Computed values

1. BaZrTeO₆ [P312, trigonal]: hybrid DFT (HSE06) computed least direct gap 4.37 eV, computed band gap with spin-orbit coupling 4.37 eV
2. Bi₂WO₆ [Aea2, orthorhombic]: hybrid DFT (HSE06) computed least direct gap 3.55 eV, density 9.11 g/cm³, energy above competing phases -37 meV/atom [expt.: Bi2WO6 (Pca21): density 9.5 g/cm³]
3. Mg₂MnWO₆ [R3, rhombohedral]: hybrid DFT (HSE06) computed least direct gap 3.12 eV, computed band gap with spin-orbit coupling 2.99 eV
4. Zn₂GeTe₄ [I4̄, tetragonal]: hybrid DFT (HSE06) computed least direct gap 1.18 eV
5. Ba3Sb4 [Fdd2]: hybrid DFT (HSE06) computed least direct gap 0.98 eV, computed band gap with spin-orbit coupling 0.72 eV
6. Ca2FeAlO5 [Ima2]: r2SCAN+U computed least direct gap 2.32 eV
7. ZrP₂O₇ [Pnnm, orthorhombic]: hybrid DFT (HSE06) computed least direct gap 6.08 eV, computed band gap with spin-orbit coupling 6.07 eV
8. LiSrSb [Pnma, orthorhombic]: hybrid DFT (HSE06) computed least direct gap 1.21 eV, computed band gap with spin-orbit coupling 1.03 eV